Q: What does hybrid DFT (HSE06) give for indium incorporated on the hafnium sublattice (InHf) in hafnium oxide (HfO2) in Pca21, orthorhombic (charge -2, spin 1/2, about C1 symmetry) (remark: this charge is never the stable one; the electron may be partly the host's own)?
A: The summed spin population Σρ(Hf) is 0.13 electrons, the summed spin population Σρ(In) is 0.43 electrons and the summed spin population Σρ(O) is 0.44 electrons.